Computed values

WC run on Y2O in P6_3mc finished: density of states N(E) averaged over approximately EF ± 0.2 eV = 0.884 states/eV per atom
GGA-PBEsol run on Hf2Nb2N3 in I4/mmm finished: density of states N(E) averaged over approximately EF ± 0.2 eV = 0.426 states/eV per atom, Hill shear modulus = 146.1 GPa, Hill Young's modulus EH = 370.2 GPa, elastic stiffness coefficient c11 = 560.6 GPa, elastic stiffness coefficient c12 = 99.40 GPa, elastic stiffness coefficient c13 = 145.7 GPa